{"compound": "LiTm3In4", "space_group": "P4/mmm", "method": "r2SCAN", "formation energy [eV per atom]": -0.52}
{"compound": "monoclinic InFe₂O₄", "space_group": "C2/m", "method": "r2SCAN", "formation energy [eV per atom]": -1.64}
{"compound": "tetragonal MnCu₂I₄", "space_group": "I4̄2m", "method": "r2SCAN+U", "formation energy [eV per atom]": -0.56}
{"compound": "Ir3Si2", "space_group": "P-3m1", "method": "r2SCAN", "formation energy [eV per atom]": -0.68}